r2SCAN meta-GGA gives Ca₄Pd₃Si (Pmm2) an orbital-resolved DOS at E_F for Ca 3d (eV⁻¹ per Ca atom) of 0.31, an orbital-resolved DOS at E_F for Pd 4d (eV⁻¹ per Pd atom) of 0.13 and an orbital-resolved DOS at E_F for Si 3p (eV⁻¹ per Si atom) of 0.99.

r2SCAN meta-GGA predicts that ScTa2Co9 (R-3m) has a distance between nearest cobalt atoms of 2.36 Å, a Sc–Co nearest-neighbor distance of 2.74 Å and a Ta–Co nearest-neighbor distance of 2.75 Å.

r2SCAN meta-GGA predicts that La2Ir2Al (C2/c) has a rigidity modulus of 26.4 GPa, a Young's modulus E of 73.1 GPa, a Poisson ratio (ν) of 0.38, a D_calc of 10.2 g/cc, a bulk modulus of 105 GPa and a universal anisotropy index A^U of 0.20.

r2SCAN meta-GGA gives Sr₄Cu₃Ga (Pmm2) a n(Cu 3d) per atom summed over filled states of 9.9, an occupied Cu 3d band centre relative to E_F of -2.94 eV, a n(Ga 4s) per atom summed over filled states of 1.7, an occupied Ga 4s band centre relative to E_F of -6.03 eV, a n(Ga 4p) per atom summed over filled states of 3.2 and an occupied Ga 4p band centre relative to E_F of -1.55 eV.

r2SCAN meta-GGA gives Lu₂MoO₆ (I4₁/acd) an ab-plane hole mass of 1.3 m_e.

r2SCAN shifted to the HSE06 gap predicts that AgPbCuO4 (Imma) has a calculated absorption threshold measured from the band-gap energy of 0.53 eV, a lowest photon energy with direct absorption coefficient α_dir ≥ 10 μm⁻¹ of 1.43 eV, an α_direct at λ = 589 nm of 28 per μm and a limiting efficiency of a 0.5-micrometre-thick solar cell based on the direct absorption spectrum of 17.1 %.

r2SCAN+rVV10 predicts that SrSnSe₂ (Pmn2₁) has a cell volume per atom of 29.1 Å³ per atom.

r2SCAN meta-GGA gives V₂MoSi₆ (C222) a distance between nearest silicon atoms of 2.45 Å, a V–Si nearest-neighbor distance of 2.48 Å and a Mo–Si nearest-neighbor distance of 2.54 Å.